Calculated properties

DFT-r2SCAN predicts that a Ti atom (bonded to 2 N at 1.86 Å and 2 O at 1.87 Å; 1.8 Å from the defect's centre; 0.9 Å outside the electrode's outer plane) at a Ti vacancy (in the electrode's outer plane) in a stack of monoclinic HfO2(010) between TiN(001) electrodes with 3.7 more O per nm² (remark: one small model of the interface; includes a wider rearrangement of the stack; atoms move off their sites) has a ground-state Bader charge of Ti of 2.14 e.

HSE06 on r²SCAN geometries gives a Ga atom (neighbours O at 1.81, 1.88, 1.88 and 1.89 Å; nearest metal Ga at 2.88 Å; 2.05 Å from the defect) at an O vacancy (charge +1; the missing O was bonded to 2 Ga and 2 Zn; nearest metals Zn at 1.8 Å, Zn at 1.8 Å, Ga at 2.1 Å, Ga at 2.4 Å and Ga at 3.5 Å) in a-GaZnO (Ga:Zn = 2:1) (remark: not checked against measurements; a learned potential made the glass; this method's Ga and In couplings were 30 to 70% too small in two measured radicals; the isotropic part lacks core polarization; this form is never the stable one in HSE06) a ⁶⁹Ga isotropic hyperfine coupling constant of 54.0 MHz, a smallest-magnitude principal value of the ⁶⁹Ga hyperfine tensor of 48.7 MHz, a gallium-69 principal hyperfine parameter A of intermediate magnitude of 50.3 MHz and a gallium-69 principal hyperfine parameter A of largest magnitude of 62.8 MHz.

a mean-field microkinetic model on optB88-vdW//rev-vdW-DF2 (worse than guessing on published processes) predicts that thermally activated (plasma-free) ALD of RhAl on RhAl(110) exposing both Al and Rh, half-cycles in the order RhCl₃, Al(C₂H₅)₃ (doses: 10 Pa for 2 s then 100 Pa for 10 s, with 5 s purges) (remark: this model missed its lab check; growth from the precursor alone may be false; saturation is unsure, as dense layers rebuild the surface; self-limited growth, off the film's composition, with solid C favoured) has a net Al growth per cycle at 200 °C of 0.54 atoms/nm².

HSE06 ΔSCF predicts that an In atom (bonded to 6 O at 2.03 to 2.39 Å; 0.9 Å from the defect's centre; 2.3 Å into the amorphous InGa3Zn2O8 from the interface) at a Ga vacancy with added H (charge +1; spin moment 1 μB; 1.4 Å into the amorphous InGa3Zn2O8 from the interface) in a stack of amorphous HfO$_2$/amorphous InGa$_3$Zn$_2$O$_8$ heterostructure (remark: atoms' shifts narrowly missed their lab check; one small model of the interface; the mean of any spin-split line; includes a wider rearrangement of the stack; atoms move off their sites; the passivant doesn't stay bonded at the defect) has a ΔBE (In 3d, same atom, with defect minus without) of 0.12 eV.

LAK with a full core hole on r²SCAN geometries predicts that an O atom (neighbours Ga at 1.81 Å (which has 4 O), Ga at 1.86 Å (5 O), Ga at 2.08 Å (4 O); 2.18 Å from the defect) at an O vacancy (charge 0; the missing O was bonded to 3 Ga; nearest metals Ga at 1.4 Å, Ga at 1.7 Å, Ga at 2.3 Å, Ga at 3.0 Å and Ga at 3.6 Å) in amorphous Ga2O3 (1 eV broadening, energy scale calibrated to ZnO's measured peak) (remark: not checked against measurements; a learned potential made the glass) has an O K-edge σ$_{abs}$ at peak 1 of 3 of 0.88 Mb, a peak absorption cross section at the oxygen K edge (2nd peak out of 3) of 0.83 Mb and an O K-edge absorption cross section at the 3rd of 3 peaks of 0.38 Mb.

DFT-r2SCAN gives an In atom (neighbours O at 2.05, 2.07 and 2.18 Å; H at 1.86 and 1.88 Å; nearest metal In at 3.27 Å; 1.78 Å from the defect) at an O vacancy holding two H (charge 0; as two H on metals; the missing O was bonded to 3 In; nearest metals In at 1.8 Å, In at 2.2 Å, In at 2.3 Å, In at 3.1 Å and In at 3.3 Å) in amorphous In-Zn oxide (In:Zn = 5:1) (remark: not checked against measurements; a learned potential made the glass; includes a lasting rearrangement of the glass; with the core hole its sign may differ) an initial-state contribution to the In 1s binding energy shift from the average over In atoms in the defect-free film of 0.26 eV and a change in the atom's initial-state In 1s binding energy on introducing the defect of 0.33 eV.

HSE06//r²SCAN+rVV10 predicts that the reaction HBr(g) → HBr(surface, split or whole) on GaN(10-10) slab with 4.1 HBr per nm² adsorbed on its originally bare surface (0.99 nm² cell) (remark: not checked against measurements) has a mean energy of reaction for building up this coverage from zero of -3.12 eV and an incremental reaction energy, averaged from 3.0 per nm² up to this coverage of -3.15 eV.

r²SCAN on r²SCAN+rVV10 geometries predicts that a C atom (bonded to H, 2 C and Zr; one of 5 alike) of intact adsorbed ZrCp(NMe2)3 on dried amorphous SiO$_2$ substrate with exposed, strained silicon sites and 1.4 × 10¹⁴ free OH groups per cm² (coverage 0.69 per nm²) (remark: one small patch, and a learned potential made the glass; the surface is metastable, as it has a lower form; partly dissociated, with a bond stretched by over 18%; at best metastable, as a reacted form is lower) has a ground-state Bader charge of C of -0.26 e, a QTAIM charge of C in the presence of the core hole, including the hole's charge of -1.28 e, an adsorbate Bader electron gain in the core-hole state (overstates charge transfer) of 0.13 and a range of initial-state C 1s core-level shifts among like atoms (max − min) of 0.14 eV.

DFT-HSE06 gives La on the Hf site in zircon-type hafnium silicate (charge +1, spin 1, about C1 symmetry, nucleus: Si with 4 O at 1.60 to 1.65 Å, 1.65 Å from the atom with the most spin, mean of 2 alike) (remark: the defect's images may have set the spin's place) an atomic spin population (Voronoi partitioning) of -0.008 electrons, a local s-channel spin population (PAW-sphere projection) of -0.003 electrons and a p-orbital spin population in the atom's PAW sphere of -0.007 electrons.

PBEsol ΔSCF on r²SCAN+rVV10 geometries predicts that a surface O atom (bonded to 3 Hf, and to Co of the adsorbate; 1.2 Å below the adsorbate-free surface's top heavy atom) beside the adsorbed product of the step Co(CO)3(NO) → Co(CO)2(NO)* + CO on (-111)-oriented monoclinic HfO$_2$ after surface hydroxylation (2.3 × 10¹⁴ terminal and 2.3 × 10¹⁴ bridging OH groups/cm²) (coverage 0.76 per nm²) (remark: its lab check passed, but had no case like this; the product may have lower forms; less sure, as electrons probably drifted into a level that the hole pulls down) has an O 1s BE (vs. E$_{vac}$ of the adsorbate-free surface, one-point calibration to experiment) of 535.80 eV and an O 1s core-level shift with respect to the substrate line of 0.46 eV.

r²SCAN+rVV10//rev-vdW-DF2 gives the reaction N2H4* → NH2NH* + H* on Mo(110) precovered with 3.6 PF3 per nm² (1.12 nm² cell) (remark: the same calculation in rev-vdW-DF2 missed its lab check on clean surfaces' barriers; the barrier may be too high, as the path starts above the reactants' lowest state) a forward activation barrier from the adsorbed reactant of 0.97 eV, an activation energy of the reverse reaction from the separately adsorbed products of 1.93 eV and a ΔE$_a$,app (covered − clean), with gas-phase reference states of -0.28 eV.

HSE06 ΔSCF on r²SCAN geometries predicts that an O atom (neighbours Ga at 1.86 Å (which has 3 O), Ga at 1.89 Å (4 O), Zn at 1.99 Å (4 O); H at 2.16 Å; 2.16 Å from the defect) at an O vacancy with one H 3.9 Å away (charge -1; as H on metal; the missing O was bonded to 3 Ga; the metals nearest to the vacant site are Ga at 1.3 Å, Ga at 1.5 Å, Zn at 1.8 Å, Zn at 3.2 Å and Zn at 3.3 Å) in a-GaZnO (Ga:Zn = 1:1) (remark: not checked against measurements; a learned potential made the glass; metals trap two of the electrons; without the cell's charged background, about 0.2 eV higher per unit of positive charge) has an O 1s BE shift vs. mean O BE of the defect-free film of -0.25 eV.

PBEsol on r²SCAN+rVV10 geometries gives the Mo/o-Hf$_{0.5}$Zr$_{0.5}$O$_2$/Mo stack in short circuit ((001)-oriented Pca2_1 film, (110)-oriented metal) (8 cation planes thick, ordered alloy, bcc Mo strained to fit the film, abrupt single-domain model, polarization counted from cubic fluorite, with Pt in place of the metal of the electrode's first plane at its top interface, polarized away from the top interface) (remark: the same calculation in HSE06 missed its lab check; an electrode reconstructed) a Φ$_n$ (P pointing away from the interface) of 1.93 eV, an n-type SBH (polarization into the interface) of 1.25 eV, a hole Schottky barrier height with polarization pointing away from the interface of 2.07 eV and a hole barrier height for polarization directed toward the interface of 2.75 eV.

r²SCAN ΔSCF on HSE06 geometries predicts that an In atom (bonded to 4 O at 2.03 to 2.12 Å; 4.8 Å from the defect's centre; 5.6 Å into the amorphous InGaZnO4 from the other interface) at an O vacancy with added 2 H (charge +4; 5.5 Å into the amorphous InGaZnO4 from the interface) in a stack of amorphous HfO$_2$/amorphous InGaZnO$_4$ heterostructure (remark: atoms' shifts narrowly missed their lab check; one small model of the interface; includes a wider rearrangement of the stack; atoms move off their sites; the passivant doesn't stay bonded at the defect) has an In 3d XPS peak shift toward higher binding energy from the average position inside the amorphous InGaZnO$_4$ before the defect is introduced of 0.98 eV.

DFT-PBEsol gives polar o-HfO$_2$ with 6.25% of the cations replaced by Lu and 1.56% of the O sites left vacant as compensation ((111) film at +2% biaxial strain, one quasi-random Hf30Lu2O63 cell, uniform polarization reversal with oxygen crossing the cation planes, through Pbcm) (remark: not checked against measurements) a ΔE$_{sw}$ (switching barrier) of 177.9 meV per formula unit, an energy difference between the reversed and initial states at fixed dopant positions of -3.6 meV per formula unit and a half the switched polarization along c of 69.9 μC cm⁻².

DFT-HSE06 predicts that a near-interface As vacancy complexed with 2 H atoms at Al$_2$O$_3$/cation-terminated In$_{0.5}$Ga$_{0.5}$As(001) (2.0 Å into the In0.5Ga0.5As from interface 1, the upper cation-terminated (001) face of In0.5Ga0.5As against Al2O3) (remark: one site in one model; the passivant doesn't stay bonded at the defect; its depth differs with its charge) has a net spin moment of the cell at charge +5 of 0.00 μB.

DFT-r2SCAN gives an extra P atom in amorphous W2C (relaxed from the largest voids, mean over sites) (remark: not checked against measurements; a learned potential made the glass; an estimate, as the glass settled further at some sites; the glass settled further at some sites) a solution energy with bulk phosphorus as the reference state of 0.13 eV.

ωB97M-V//ωB97X-D3(BJ) gives the ligand redistribution SiHBr$_3$(g) + BH$_3$(g) → SiH$_2$Br$_2$(g) + BH$_2$Br(g) an Eckart tunnelling factor κ at 100 °C for the highest TS of 1, an Eckart tunnelling factor κ at 200 °C for the highest TS of 1, an Eckart tunnelling factor κ at 300 °C for the highest TS of 1 and an Eckart tunnelling factor κ at 400 °C for the highest TS of 1.

optB88-vdW//rev-vdW-DF2 predicts that Ru(cyclo[CH$_2$CHCHCHCHCH])(a) → Ru(a) + cyclo[CH$_2$CHCHCHCHCH](a) on the Ru(10-15) facet precovered by O at 11.8 per nm² (1.35 nm² cell) (remark: the same calculation in rev-vdW-DF2 missed its lab check on clean surfaces' barriers; the layer rearranges into a higher form than its reference, and a lower one may exist; the barrier may be too high, as the path starts above the reactants' lowest state; the search may have missed a lower arrangement of the layer; a lower path may have been missed; only an estimate, as no saddle converged) has a forward activation barrier from the adsorbed reactant of 1.54 eV.

DD-r²SCAN gives Ge on the B site in zinc-blende boron arsenide (net spin 0 μB at charge +1 and 1 μB at charge 0) (remark: such values missed their lab check) an emission bandwidth at 0 K for hole capture by a center of charge 0 of 0.07 eV.

DFT-HSE06 predicts that Mg on the Sb site in orthorhombic antimony sulfide (on the 4c site with 6 S neighbours at a mean 2.84 Å) (remark: not checked against measurements) has a highest stable charge state of 1 e and a lowest stable charge state of -1 e.

DFT-PBEsol predicts that interstitial O at the Σ3 (111)[1-10] symmetric tilt grain boundary in diamond-cubic Si (charge 0, one solute atom per 1.16 nm²) (remark: not checked against measurements) has a minimum segregation energy over all sites, relative to an interstitial site in bulk Si (negative if bound) of 0.00 eV.

DFT (LDA) predicts that planar-constrained hexagonal h-GaN with 12.5% of the cations replaced by Sr and 12.5% by Zr (stress-free, one quasi-random Ga36Sr6Zr6N48 cell) (remark: not checked against measurements) has an a-axis lattice constant of 3.456 Å and a c-axis lattice constant of 4.709 Å.

ωB97M-V/SMD//B3LYP-D4 gives the aqueous cleavage of the Si-N bond of Si(NH2)(OH)2-NHSiH3 (a cluster model of silicon nitride) by HF with HCl (3 further explicit waters, etchant at 1 mol/L, its parts already together, associative path) (remark: this method missed its lab check; no saddle was found, so a constrained structure stands in for it) a free energy at 25 °C of the third activated complex (cleavage of the Si-N bond) with the separated reactants taken as zero of -62.8 kJ mol⁻¹.

PBEsol on HSE06 geometries predicts that a defect pair of B on the Mg site and Na on the Mg site in rock-salt magnesium oxide (charge -1, spin 1/2, about Cs symmetry, nucleus: O with 5 Mg at 1.95 to 2.05 Å, 2.75 Å from the atom with the most spin, mean of 2 alike) has a ¹⁷O A$_{iso}$ of -48.9 MHz, a ¹⁷O dipolar hyperfine coupling T (A∥ = a$_{iso}$ + 2T) of -3.91 MHz, a nuclear quadrupole coupling constant of ¹⁷O of 1.34 MHz and an atomic spin population (Voronoi partitioning) of 0.039 electrons.

r²SCAN molecular dynamics gives the recoil ejection of Cu from the surface of initially clean Cu(111) with 1.5 H atoms added per nm² (kick along the outward normal to the Cu atom, which has 9 Cu-Cu and 1 Cu-H bonds to the surface and lies 0.96 Å below the highest atom, 0.66 nm² cell at 0 K, one trajectory after a recoil of 4.851 eV, the departing fragment being the kicked atoms with any ligands that hung on them, less any that have broken away) a sum of the atomic-sphere magnetic moments of the departing fragment at 145.99 fs of 0.00 μB and a sum of the atomic-sphere magnetic moments of the departing fragment at 192.19 fs of 0.00 μB.

LAK ΔSCF on r²SCAN geometries predicts that an O atom (neighbours Ga at 1.86 Å (which has 4 O), Ga at 2.08 Å (4 O), In at 2.13 Å (5 O), In at 2.47 Å (6 O); 2.46 Å from the defect) at an O vacancy (charge 0; the missing O was bonded to 1 In and 2 Ga; nearest metals In at 1.8 Å, Ga at 1.8 Å, Ga at 2.7 Å, Ga at 3.0 Å and In at 3.6 Å) in a-InGaO (In:Ga = 2:1) (remark: not checked against measurements; a learned potential made the glass; the structure isn't a minimum in HSE06; it may ionize in a larger cell) has an O 1s BE shift vs. mean O BE of the defect-free film of 0.27 eV.

rev-vdW-DF2 predicts that a single O adatom on monolayer MoTe2 (remark: not checked against measurements) has an atomic adsorption energy with respect to the isolated atom (negative means binding) of -3.055 eV.

ωB97M-V//ωB97X-D3(BJ) predicts that the gas-phase dissociation ScCl3(AsH3)⁻ → ScCl2(AsH3)⁻ (as loosely held pieces) + Cl (remark: not checked against measurements) has an E$_{diss}$ at 0 K of 5.40 eV.

TASK on r²SCAN geometries predicts that bulk InSb (F-43m) in which 3.12% of the indium sites are occupied by thallium (impurity density 4.5×10²⁰ cm⁻³) (periodic array of neutral dopants, at the undoped r2SCAN+rVV10 lattice, no spin-orbit coupling) (remark: not checked against measurements) has a CB group velocity divided by that of the pristine host, corrected for supercell folding and taken at the level one electron per impurity atom would reach of 0.98, a spectral weight of the unfolded conduction band at the level corresponding to one electron per dopant of 95 %, a Tl character of the conduction band at the Fermi level corresponding to one electron per dopant of 8.2 % and a contribution of the replaced host atom to the conduction band before doping, at the Fermi level for one electron per dopant of 1.5 %.

PBEsol on r²SCAN geometries predicts that vacancy-assisted Sn migration in tungsten carbide (WC) (P-6m2) (on C's site, paired with a vacancy of C) (remark: not checked against measurements; an upper bound; activation energies built on it missed their lab check) has an activation energy for migration within the (001) plane of 3.68 eV, an E$_m$ (3D), upper bound of 5.60 eV and a highest saddle-point energy for solute jumps, relative to the most stable solute–vacancy pair of 3.21 eV.

TASK on r²SCAN geometries gives SiC (polytype 4H, P63mc) with 7.6×10²⁰ cm⁻³ of O impurities at 1.56% occupancy of the C sublattice (periodic array of neutral dopants, site beside 4 Si (quasi-cubic), at the undoped r2SCAN lattice, site symmetry m, no spin-orbit coupling) (remark: not checked against measurements; another form is close in energy, and other methods may prefer it) a ΔE$_V$ on doping (host-core aligned) of -0.045 eV, a band-unfolding weight of the VBM state of 94 %, an O contribution to the valence band maximum of 0.6 %, a host-core-aligned shift of the conduction band minimum (CBM) with doping of 0.030 eV, a spectral weight retained by the conduction band edge of 80 % and a projection of the CBM state onto O of 0.2 %.